Calculated properties

silanol-terminated SiO₂ (α-cristobalite, (101) face) with 4.9 single ≡Si–OH sites per nm², C atom (in C3H9O4Si; bonded to 2 H, O and C) of the adsorbed product of the step O-SiHMe(OEt)* + O3 → O-SiMe(OEt)(OOOH)* (earlier: SiHMe(OEt)2 binds at O-H and loses OEt as EtOH), at a coverage of 0.61/nm²
functional: HSE06 ΔSCF on r2SCAN+rVV10 geometries
remark: not checked against measurements; the product may have lower forms
core-level C 1s binding-energy shift (relative to C bonded to 2 H, O and C in gaseous SiHMe(OEt)2): 0.28 eV

m-HfO₂, tungsten dopant on a hafnium site adjacent to a lanthanum dopant on a hafnium site (W_Hf–La_Hf), charge +2, spin 1/2, about C1 symmetry, nucleus: Hf with 7 O at 2.01 to 2.56 Å, 2.56 Å from the atom with the most spin
functional: PBEsol on HSE06 geometries
net spin within the atom's Voronoi cell: -0.009 electrons

Ge solute at the (112̄1)[11̄00] symmetrical tilt grain boundary in hcp Ru, solute at the most compressed Ru site of the GB, 1 atom per 0.84 nm²
functional: r²SCAN
remark: this method missed its lab check
energy of the segregated solute minus that of the solute on a substitutional site in bulk Ru: -0.15 eV

bulk diffusion of C in Rh
functional: r2SCAN+rVV10
remark: the same calculation in r2SCAN missed its lab check
sum of migration energy and any defect formation energy: 1.68 eV

reaction Ti(N(CH3)2)2Cl2* + SiCl3* → Ti(N(CH3)2)2Cl* + SiCl4* on Si/Ti-terminated C54-TiSi2(131) (axes a < b < c)
functional: harmonic transition-state theory on rev-vdW-DF2
remark: this method missed its lab check on barriers; close to its periodic image, so may depend on the cell's size; only an estimate, as no saddle converged; further bonds break past the saddle
log10 of the site-normalized forward rate constant in s⁻¹ at unit coverages, 200 °C: -3.2
log10 of the site-normalized forward rate constant in s⁻¹ at unit coverages, 300 °C: -0.1
log10 of the site-normalized forward rate constant in s⁻¹ at unit coverages, 400 °C: 2.2
300 °C reverse rate constant per site at unit coverages, log10(k/s⁻¹): 13.1

the reaction IrH(PF3)4* → IrH(PF3)3* + PF3* on Ir(111) precovered with 5.0 P per nm², 1.61 nm² cell
functional: r2SCAN+rVV10//rev-vdW-DF2
remark: this method puts whole depositions too far uphill; the surface itself rearranges; the layer rearranges into a higher form than its reference, and a lower one may exist
reaction energy with each species adsorbed separately: -1.50 eV

bare (101̄0)-oriented AlN surface, ordered monolayer of the carboxylic acid C7H6O2 (R-COOH → RCOO* + H*, R = phenyl, H* on a surface anion), 2.59 molecules per square nanometre, with 2 in the computational cell
functional: rev-vdW-DF2
average number of molecule–surface bonds: 2 per molecule
mean bond length between adsorbate O and surface Al: 1.88 Å

HfZrO4 in Cmmm, Pd on Hf's site
functional: G₀W₀@r2SCAN + r2SCAN relaxation energies
remark: less sure for a partly filled d or f shell; the host's gap may be too narrow; not converged with the cell's size; not checked against measurements
(-3/-4) charge transition level above the VBM: 4.44 eV